Simulation summary

Compound & Case & Theory & Remark & Calculated doping-induced change in the separation of the host-like conduction and valence band edges [eV] \\
\hline
La-doped β-Ga2O3 (C2/m, 8.33% of Ga sites substituted, 3.2×10²¹ cm⁻³) & periodic neutral impurity centers, 6 O in the first coordination shell, pristine r2SCAN lattice vectors, non-SOC calculation & TASK on r2SCAN geometries & the same calculation in HSE06 missed its lab check; other states lie between the host-like edges & 0.353 \\